AM05 run on cubic ZnTe finished: average electron effective mass = 0.09 m₀; vs experimental value: electron mass = 0.122 m_e (cubic)